Simulation summary

DFT-r2SCAN run on TiGeRuO6 [P21] finished: largest atom-resolved magnetic moment = 1.04 Bohr magnetons
r²SCAN+U run on KCr3O8 [P21/c] finished: largest atom-resolved magnetic moment = 2.32 Bohr magnetons, magnetization = 0.00 T, energy of the lowest non-ferromagnetic order relative to the ferromagnetic state = -16 meV per magnetic atom
DFT-r2SCAN run on Pt2FeGa [#139] finished: largest atom-resolved magnetic moment = 3.23 Bohr magnetons, magnetization = 0.71 T, modulus of the electron spin polarization P(E_F) = 35 %, energy of the lowest non-ferromagnetic order relative to the ferromagnetic state = 33 meV per magnetic atom
DFT-r2SCAN run on V2Mn3 [C2/m] finished: largest atom-resolved magnetic moment = 3.27 Bohr magnetons, magnetization = 0.00 T, modulus of the electron spin polarization P(E_F) = 0.00 %
r²SCAN+rVV10 run on CrHfNSe2 [P3] (remark: the magnetic order is undecided) finished: largest atom-resolved magnetic moment = 3.16 Bohr magnetons, magnetization = 0.40 T, modulus of the electron spin polarization P(E_F) = 81 %, energy of the lowest non-ferromagnetic order relative to the ferromagnetic state = 0.0 meV per magnetic atom
r²SCAN+U run on FeO2 [I-42d] finished: largest atom-resolved magnetic moment = 2.98 Bohr magnetons, magnetization = 0.00 T, energy of the lowest non-ferromagnetic order relative to the ferromagnetic state = -148 meV per magnetic atom
r²SCAN+rVV10 run on MgMnFeS3 [P1] (remark: the magnetic order is undecided) finished: largest atom-resolved magnetic moment = 4.32 Bohr magnetons, magnetization = 0.08 T, energy of the lowest non-ferromagnetic order relative to the ferromagnetic state = -117 meV per magnetic atom
DFT-r2SCAN run on AcCo2Ni3 [#51] finished: largest atom-resolved magnetic moment = 1.77 Bohr magnetons, magnetization = 0.56 T, modulus of the electron spin polarization P(E_F) = 48 %, energy of the lowest non-ferromagnetic order relative to the ferromagnetic state = 23 meV per magnetic atom
r²SCAN+rVV10 run on K8Ti9Te18 [#8] (remark: the magnetic order is undecided) finished: largest atom-resolved magnetic moment = 0.92 Bohr magnetons, magnetization = 0.09 T, modulus of the electron spin polarization P(E_F) = 100 %, energy of the lowest non-ferromagnetic order relative to the ferromagnetic state = 0.0 meV per magnetic atom
DFT-r2SCAN run on EuNb2V2 [#139] finished: largest atom-resolved magnetic moment = 6.84 Bohr magnetons, magnetization = 0.00 T, modulus of the electron spin polarization P(E_F) = 0.00 %, energy of the lowest non-ferromagnetic order relative to the ferromagnetic state = -33 meV per magnetic atom
r²SCAN+rVV10 run on CoScVS4 [#91] finished: largest atom-resolved magnetic moment = 2.30 Bohr magnetons, magnetization = 0.09 T, modulus of the electron spin polarization P(E_F) = 100 %, energy of the lowest non-ferromagnetic order relative to the ferromagnetic state = -95 meV per magnetic atom
r²SCAN+U run on Ca7Cu17O24 [#25] finished: largest atom-resolved magnetic moment = 0.69 Bohr magnetons, magnetization = 0.00 T, energy of the lowest non-ferromagnetic order relative to the ferromagnetic state = -106 meV per magnetic atom